Y2NiAuAl4 [Amm2] by r²SCAN -> mean Bader basin volume (Y) 16.0 Å³, mean Bader basin volume (Ni) 25.7 Å³, mean Bader basin volume (Au) 34.5 Å³, mean Bader basin volume (Al) 14.2 Å³
C<sub>16</sub>H<sub>12</sub>BrNO<sub>3</sub> [P-1, No. 2] by r2SCAN+rVV10 -> formation energy -0.17 eV/atom
RbNaNpF<sub>6</sub> [P-31c, No. 163] by r²SCAN -> energy above hull 56 meV/atom, cohesive energy 4.83 eV/atom, density 4.16 g/cm³, formation energy with spin-orbit coupling -3.561 eV/atom
Hf<sub>2</sub>ZrS<sub>6</sub> [C2/m, No. 12] by HSE -> calculated least direct gap 1.83 eV, calculated band gap with spin-orbit coupling 1.68 eV, calculated least direct gap with spin-orbit coupling 1.81 eV
HfNbNi<sub>2</sub>Si<sub>4</sub> [P4mm, No. 99] by r²SCAN -> magnetisation 0.13 T, spin polarisation at Fermi level 11 %
Ra<sub>2</sub>CrNpO<sub>6</sub> [Fm-3m, No. 225] by r2SCAN+U -> field gradient Vzz (Ra) 1.32 ×10²¹ V/m², field gradient's asymmetry (Ra) 0.00, field gradient Vzz (Cr) 0.123 ×10²¹ V/m², field gradient's asymmetry (Cr) 0.00, quadrupole coupling size (Cr) 0.446 MHz, highest NQR line (Cr) 0.223 MHz
Cr5MnSi2 [P-4m2] by r²SCAN -> magnetic moment 0.07 μB/atom
MgGa<sub>4</sub>O<sub>7</sub> [C2/c, No. 15] by r2SCAN shifted to the HSE06 gap -> refractive index at long wavelengths 1.74, electronic permittivity 3.02, refractive index at 589 nm 1.76, birefringence at long wavelengths 0.040, birefringence at 589 nm 0.042, Abbe number 42
RaFe<sub>2</sub>Se<sub>4</sub> [I4/m, No. 87] by r2SCAN+rVV10 -> magnetic moment 0.00 μB/atom
Ca6Zn16N [Im-3m] by r²SCAN -> elastic constant (C11) 85.3 GPa, elastic constant (C12) 54.5 GPa, elastic constant (C44) 47.7 GPa
Sr3CaMn2O5S2 [I-4m2] by r²SCAN -> shear modulus 33.8 GPa, Young's modulus 90.5 GPa, Poisson ratio 0.34, density 4.30 g/cm³, hydrostatic bulk modulus 91.7 GPa, universal anisotropy index 3.4
Fe<sub>2</sub>B<sub>3</sub> [P6<sub>3</sub>/mmc, No. 194] by r²SCAN -> formation energy -0.04 eV/atom
ordered BaHf<sub>0.5</sub>Ti<sub>0.5</sub>S<sub>3</sub> [R-3m, No. 166] by r²SCAN -> mean Bader basin volume (Ba) 27.2 Å³, mean Bader basin volume (Hf) 11.8 Å³, mean Bader basin volume (Ti) 8.6 Å³, mean Bader basin volume (S) 27.8 Å³
lithium cesium chromate [P2<sub>1</sub>/c, No. 14] by r²SCAN -> electrons per atom (filled shells, Cs 5p) 5.9, band centre from the valence band top (filled shells, Cs 5p) -5.83 eV, electrons per atom (filled shells, Cr 3d) 3.9, band centre from the valence band top (filled shells, Cr 3d) -3.30 eV, electrons per atom (filled shells, O 2p) 4.8, band centre from the valence band top (filled shells, O 2p) -1.70 eV
BaAu<sub>2</sub>SiSe<sub>4</sub> [I222, No. 23] by r2SCAN+rVV10 -> bulk over shear modulus 3.19, longitudinal sound speed 2.71 km/s, transverse sound speed 1.27 km/s, mean sound speed 1.43 km/s, Debye temperature 142 K, minimum lattice thermal conductivity 0.32 W/(m K)
Ni<sub>2</sub>Rh<sub>3</sub>Pt<sub>4</sub> [C2/m, No. 12] by r²SCAN -> magnetisation 0.51 T, spin polarisation at Fermi level -15 %
Ca<sub>2</sub>Ti<sub>7</sub>O<sub>16</sub> [R-3, No. 148] by r²SCAN -> electrons per atom (filled shells, Ti 3d) 1.9, band centre from the valence band top (filled shells, Ti 3d) -3.24 eV, electrons per atom (filled shells, O 2p) 4.9, band centre from the valence band top (filled shells, O 2p) -2.46 eV
NH<sub>4</sub>CuPO<sub>4</sub>·H<sub>2</sub>O [Pmn2<sub>1</sub>, No. 31] by r2SCAN+U+rVV10 -> site moments (Cu) 0.77 μB
CeMn2O8U [#82] by r2SCAN+U -> magnetic moment 0.67 μB/atom
Rb<sub>2</sub>Mo<sub>3</sub>As<sub>3</sub> [P-6m2, No. 187] by r2SCAN+rVV10 -> electrons per atom (filled shells, Rb 4p) 6.0, band centre from the Fermi level (filled shells, Rb 4p) -12.08 eV, electrons per atom (filled shells, Mo 4d) 5.2, band centre from the Fermi level (filled shells, Mo 4d) -2.23 eV, electrons per atom (filled shells, As 4s) 1.7, band centre from the Fermi level (filled shells, As 4s) -10.56 eV
Y<sub>2</sub>FeNi<sub>3</sub>P<sub>4</sub> [P-4m2, No. 115] by r²SCAN -> formation energy -1.00 eV/atom
Y<sub>2</sub>SiO<sub>4</sub>(CO<sub>3</sub>) [P-1, No. 2] by r2SCAN with spin–orbit coupling -> valence spin splitting 0.00 meV, valence spin splitting coefficient α 0.00 eV Å, conduction spin splitting 0.00 meV, conduction spin splitting coefficient α 0.00 eV Å
niobium trisulphide [P2<sub>1</sub>/c, No. 14] by r2SCAN+rVV10 -> bulk modulus 47 GPa
MgRh4Sn3 [I4/mmm] by r²SCAN -> volume 16.3 Å³/atom
Hf<sub>2</sub>ZrIn [I4/mmm, No. 139] by r²SCAN -> electrons per atom (filled shells, In 5p) 2.5, band centre from the Fermi level (filled shells, In 5p) -2.51 eV
SrCrIn<sub>5</sub> [P4/mmm, No. 123] by r²SCAN -> plasma frequency 4.82 eV, rms Fermi velocity 7.61 ×10⁵ m/s, resistivity times mean free path 17.4 ×10⁻¹⁶ Ω m², lowest plasma frequency 4.64 eV, highest plasma frequency 5.15 eV, resistivity times mean free path along best axis 16.0 ×10⁻¹⁶ Ω m²
BiIn<sub>3</sub>Te<sub>2</sub> [I4/mmm, No. 139] by r2SCAN+rVV10 -> plasma frequency 5.82 eV, rms Fermi velocity 10.8 ×10⁵ m/s, resistivity times mean free path 16.1 ×10⁻¹⁶ Ω m², lowest plasma frequency 4.53 eV, highest plasma frequency 6.37 eV, resistivity times mean free path along best axis 13.2 ×10⁻¹⁶ Ω m²
Cs<sub>2</sub>K<sub>2</sub>TiO<sub>4</sub> [I-42m, No. 121] by r2SCAN+rVV10 -> nearest neighbours (Ti–O) 1.83 Å, nearest neighbours (K–O) 2.61 Å, nearest neighbours (Cs–O) 2.88 Å
Sc<sub>6</sub>MgFe<sub>2</sub> [Immm, No. 71] by r²SCAN -> states at the Fermi level 1.07 per eV per atom
Tl<sub>2</sub>PuBrCl<sub>4</sub> [R-3m, No. 166] by r2SCAN+rVV10 -> electron density of states mass 11 m_e, effective density of conduction states at 300 K 9.1e+20 per cm³, distance to the next conduction band of its spin 0.17 eV, hole mass 5.2 m_e, hole density of states mass 5.0 m_e, effective density of valence states at 300 K 2.8e+20 per cm³
Ti2TaW [Imma] by r²SCAN -> resistivity times mean free path along worst axis 14.6 ×10⁻¹⁶ Ω m², spin polarisation of current 10 %
SrYAuTeSe2 [Cmcm] by r2SCAN+rVV10 -> mean Bader basin volume (Sr) 19.8 Å³, mean Bader basin volume (Y) 15.4 Å³, mean Bader basin volume (Au) 24.1 Å³, mean Bader basin volume (Te) 37.0 Å³, mean Bader basin volume (Se) 33.9 Å³